formula; space group; system; functional; remark; result
SrO2; C2/c; Cl on O's site; r2SCAN with HSE06 band edges; -; "number of unpaired spins in charge state +1 0.00; number of unpaired spins in charge state 0 1; number of unpaired spins in charge state -1 0.00"
BaHgSe2; Pmc21; Li_Hg, site 2b at 0.5 0.14 0.51; r2SCAN+rVV10 with HSE06 band edges; -; spectral width of the emission at T = 300 K (e⁻ capture, initial q = 0) 0.35 eV
(001)-oriented Cu3AsSeS3 surface; Cm; terminated by SeS over 2 Cu and, on the other side, terminated by CuAs over 2 S; DFT-r2SCAN; -; "avg. surface energy γ_s 0.57 J/m²; directionally averaged mean tensile surface stress f 1.1 N/m"
LaV3O9; P21/m; interstitial vanadium, in the growth that favours it most; r2SCAN with HSE06 band edges; further charges may be stable; formation energy (E_F = E_g/2) 1.42 eV
Cd4TeSe3; P-43m; (210) surface, ending in half a plane of Se over Cd, Te (out of TeSe) and Cd, from the bulk band edges; DFT-HSE06; -; E_vac − E_CBM 5.25 eV
(101)-oriented WGe2 surface; I4/mmm; terminated by Ge over W; DFT-r2SCAN; -; γ_surf 1.52 J/m²
(100)-oriented Sm3Ir surface; Pnma; terminated by 2 Sm over Ir; DFT-r2SCAN; -; mean in-plane tensile surface stress 1.5 N/m
CuSi2P3; Cc; -; DFT-r2SCAN; -; calculated min. direct gap 0.52 eV
Sr0.267Y0.733Si; Cmcm; random alloy; DFT-r2SCAN; -; "enthalpy of mixing 63.6 meV/atom; mixing enthalpy interaction parameter 0.650 eV per shared site; crystal density 4.20 g/cm^3; excess volume relative to Vegard's law -0.7 %"
Hg2GeSiP4; I-4; (001) surface, ending in half a plane of P over HgSi, from the bulk band edges; DFT-HSE06; -; valence band maximum below the vacuum level 5.65 eV
(101)-oriented Sr2CaBN3 surface; P4/mmm; terminated by half a layer of Ca over Sr; DFT-r2SCAN; -; outward shift δz of outer Ca atoms with respect to mid-slab -0.20 angstrom
(110)-oriented Ca4MgAu surface; F-43m; terminated by 5 Ca over Au and, on the other side, terminated by Mg over Ca6Mg2Au2; DFT-r2SCAN; -; "avg. surface energy γ_s 0.66 J/m²; directionally averaged mean tensile surface stress f 0.2 N/m"
tetragonal Ruddlesden-Popper Sr3Hf2O7; I4/mmm; (001) surface, ending in O over Sr, from the bulk band edges; DFT-HSE06; -; E_vac − E_CBM 0.00 eV
(10-10)-oriented rocksaline MgMoN2 surface; -; terminated by Mo (out of MoN2) over 2 N (out of MoN2) and 2 Mg; DFT-r2SCAN; -; outward shift δz of outer Mo atoms with respect to mid-slab -0.15 angstrom
4H-SiC; -; Zn_C, site 2b at 1/3 2/3 0.44; DD-RSH-CAM; further charges may be stable; "zero-phonon line energy E_ZPL for capture of a hole by the defect with charge 0 1.88 eV; relaxation energy E_rel (hole capture, initial charge 0) 0.31 eV; average phonon energy for hole capture in charge state 0 81 meV; lower bound on the HR factor for hole capture at charge 0 3.9; classical barrier for nonradiative hole capture in charge state 0 1.95 eV; luminescence peak if a centre of charge 0 captures a hole radiatively 1.56 eV"
(100)-oriented LaSe2 surface; P4/nmm; terminated by LaSe2 over LaSe2; r2SCAN+rVV10; -; "outward shift δz of outer La atoms with respect to mid-slab -0.24 angstrom; outward shift δz of outer Se atoms with respect to mid-slab 0.07 angstrom"
BiZn2VO6; P-1; F_O, site 2i at 0.36 0.19 0.49; r2SCAN with HSE06 band edges; further charges may be stable; emission FWHM at 300 K for hole capture in charge state 0 0.60 eV
(10-11)-oriented Rb3V2Br9 surface; P63/mmc; terminated by Br over Rb, from the bulk band edges; DFT-HSE06; -; E_vac − E_CBM 4.38 eV
MgHgSe2; Cm; Se vacancy, site 2a at 0.31 0 0.44; DD-RSH-CAM; further charges may be stable; "(+2/0) CTL above the VBM 1.48 eV; (+2/0) CTL below the CBM 0.51 eV"
tetragonal double perovskite Sr2GaSbO6; -; V_Ga; r2SCAN with HSE06 band edges; -; "number of unpaired spins in charge state +3 0.00; number of unpaired spins in charge state +1 0.00; number of unpaired spins in charge state 0 1; number of unpaired spins in charge state -1 0.00; number of unpaired spins in charge state -2 1; number of unpaired spins in charge state -3 0.00"
Sr3Al2O6; I4/mmm; (105) surface, ending in O over O, from the bulk band edges; DFT-HSE06; -; valence band maximum below the vacuum level 5.40 eV
BiMoO4; Cmcm; -; DFT-r2SCAN; -; "minimum molybdenum–oxygen bond distance d_min 1.87 angstrom; minimum bismuth–oxygen bond distance d_min 2.24 angstrom"
(011)-oriented CuCrZrS4 surface; Imma; terminated by half a layer of Cr over Cu; DFT-r2SCAN; -; atom-projected moment m of the Cr atoms closest to the surface 2.98 μ_B
KH2PO2; C2/c; (001) surface, ending in H over O, from the bulk band edges; DFT-r2SCAN; -; E_vac − E_CBM 0.52 eV